DFT results

r²SCAN + Boltzmann transport gives P-3m1 Pt2Al3(01-12) with one adsorbed N atom per cell (151 Å² surface cell) (remark: this method missed its lab check on pure metals) a diffusivity of surface scattering, 1 - p (0 if perfectly specular) of 0.726, a one surface's contribution to (ρ − ρ_0)d in a thick film, averaged over all current directions of 20.96 μΩ cm nm, a thickness-normalised excess resistivity Δρ·d for one surface of a thick film, current in the [2-1-10] direction of 14.40 μΩ cm nm, a thickness-normalised excess resistivity Δρ·d for one surface of a thick film, current in the [01-1-1] direction of 27.57 μΩ cm nm, a σ_d (diffuse scattering, per defect) of 31.3 Å² and a Δ(ρd) at 1 defect/nm², relative to the clean surface of 9.04 μΩ cm nm.

LAK + Boltzmann transport gives fcc rhodium (111) surface with one adsorbed carbon atom per cell (100 Å² surface cell) (remark: the same calculation in r2SCAN missed its lab check) a diffusivity of surface scattering, 1 - p (0 if perfectly specular) of 0.811, a resistivity size-effect coefficient per surface, Δρ × t, thick-film limit of 4.20 μΩ cm nm, a σ_d (diffuse scattering, per defect) of 15.7 Å² and a Δ(ρd) at 1 defect/nm², relative to the clean surface of 0.81 μΩ cm nm.

r²SCAN + Boltzmann transport predicts that Al-terminated θ-CuAl2(110) roughened by 0.5 monolayer of its own atoms on random lattice sites (mean of 2 samples, cut with its top layer 1.35 Å above the next (Al) layer, termination variant 1, 163 Å² surface cell) (remark: this method missed its lab check on pure metals) has a diffusivity of surface scattering, 1 - p (0 if perfectly specular) of 0.907, a one surface's contribution to (ρ − ρ_0)d in a thick film, averaged over all current directions of 11.88 μΩ cm nm, a thickness-normalised excess resistivity Δρ·d for one surface of a thick film, current in the [001] direction of 11.11 μΩ cm nm and a thickness-normalised excess resistivity Δρ·d for one surface of a thick film, current in the [1-10] direction of 12.64 μΩ cm nm.

LAK + Boltzmann transport gives Ta-covered hcp Ru(0001), coverage of one Ta atom per surface cell (101 Å² surface cell) (remark: the same calculation in r2SCAN missed its lab check) a diffusivity of surface scattering, 1 - p (0 if perfectly specular) of 0.496, a resistivity size-effect coefficient per surface, Δρ × t, thick-film limit of 3.56 μΩ cm nm, a σ_d (diffuse scattering, per defect) of 46.7 Å² and a Δ(ρd) at 1 defect/nm², relative to the clean surface of 3.35 μΩ cm nm.

r²SCAN + Boltzmann transport predicts that W(110) (A2, bcc) with a thin melt-quenched Al2O3 cap (layer of 48 atoms per nm², mean of 2 samples, 114 Å² surface cell) (remark: this method missed its lab check; a learned potential made the layer) has a diffusivity of surface scattering, 1 - p (0 if perfectly specular) of 0.527, a one surface's contribution to (ρ − ρ_0)d in a thick film, averaged over all current directions of 7.66 μΩ cm nm, a thickness-normalised excess resistivity Δρ·d for one surface of a thick film, current in the [001] direction of 9.15 μΩ cm nm and a thickness-normalised excess resistivity Δρ·d for one surface of a thick film, current in the [1-10] direction of 6.18 μΩ cm nm.

PBEsol + Boltzmann transport gives Si-terminated fluorite NiSi2(111) with a flat, clean surface (cut with its top layer 1.55 Å above the next (Si) layer, primitive surface cell) (remark: the same calculation in r2SCAN missed its lab check on pure metals) a diffusivity of surface scattering, 1 - p (0 if perfectly specular) of 0.522, a resistivity size-effect coefficient per surface, Δρ × t, thick-film limit of 14.77 μΩ cm nm, a degree of diffuse electron scattering 1 - p without relaxation (0 when purely specular) of 0.524 and a (ρ_film − ρ_0)·t/2 for a thick film with two identical, totally diffuse surfaces of 28.32 μΩ cm nm.

PBEsol + Boltzmann transport predicts that MnP-type NiSi(010) with 7.0 H atoms per nm², deposited at random and annealed (mean of 2 samples, 114 Å² surface cell) (remark: the same calculation in r2SCAN missed its lab check on pure metals) has a diffusivity of surface scattering, 1 - p (0 if perfectly specular) of 0.882, a one surface's contribution to (ρ − ρ_0)d in a thick film, averaged over all current directions of 19.17 μΩ cm nm, a thickness-normalised excess resistivity Δρ·d for one surface of a thick film, current in the [100] direction of 13.99 μΩ cm nm and a thickness-normalised excess resistivity Δρ·d for one surface of a thick film, current in the [001] direction of 24.32 μΩ cm nm.

LAK + Boltzmann transport gives fcc copper (110) surface with one adsorbed titanium atom per cell (108 Å² surface cell) (remark: the same calculation in r2SCAN missed its lab check; a lower electronic state was found but not used) a diffusivity of surface scattering, 1 - p (0 if perfectly specular) of 0.478, a one surface's contribution to (ρ − ρ_0)d in a thick film, averaged over all current directions of 6.31 μΩ cm nm, a thickness-normalised excess resistivity Δρ·d for one surface of a thick film, current in the [1-10] direction of 5.09 μΩ cm nm, a thickness-normalised excess resistivity Δρ·d for one surface of a thick film, current in the [001] direction of 7.54 μΩ cm nm, a σ_d (diffuse scattering, per defect) of 40.0 Å² and a Δ(ρd) at 1 defect/nm², relative to the clean surface of 5.27 μΩ cm nm.